First-principles data

According to optB88-vdW, Pd2Fe (space group Pnma) has a density of states within about 0.4 eV of the Fermi level of 0.841 states/eV per atom, a spin polarisation near the Fermi level of -60.80 % and a largest spin moment on one atom of 3.064 μB.
At the DFT-r2SCAN level, Sr4PdCuZn2 (space group P-62m) (remark: doubtful) shows a density of states within about 0.4 eV of the Fermi level of 0.691 states/eV per atom and an energy relative to the P-6m2 order of 0.845 meV/atom.
At the DFT-r2SCAN level, PtRhScMg (space group F-43m) shows a density of states within about 0.4 eV of the Fermi level of 0.485 states/eV per atom.
At the TPSS level, Zr4NO (space group I4_1md) (ε_[001] = -3%, uniaxial) (remark: doubtful: the average over energy may be far from the value at the Fermi level itself, and can even change the other way) shows a density of states within about 0.4 eV of the Fermi level of 0.503 states/eV per atom.
At the DFT-r2SCAN level, InGaTi5Sb7 (space group R3m) shows a density of states within about 0.4 eV of the Fermi level of 0.568 states/eV per atom, a spin polarisation near the Fermi level of -3.87 % and a largest spin moment on one atom of 1.215 μB.
According to DFT-PBEsol, Ca2N2S (space group C2/c) has a density of states within about 0.4 eV of the Fermi level of 0.515 states/eV per atom.
According to DFT-r2SCAN, GaCu2AgS4 (space group Pmn2_1) has a density of states within about 0.4 eV of the Fermi level of 0.660 states/eV per atom.
At the DFT-PBEsol level, Ni4Se (space group I-42m) (using the Pd4Se cell parameters) (remark: doubtful: a control may not isolate what it is meant to, or may not be quite as described) shows a density of states within about 0.4 eV of the Fermi level of 1.612 states/eV per atom.